DFT results

Crystal, Space group, System, Functional, Result
tetragonal BaCuSn, P4/nmm, "Zr_Ba, 1 out of 8", DFT-PBEsol, substitution energy 0.64 eV
monoclinic InGa₂Al₃Sb₆, Cm, "Si_Ga (site 2 of 2), 1 out of 6", DFT (r2SCAN), calculated widest gap near the Fermi level 0.565 eV; calculated gap between filled and empty levels 0.000 eV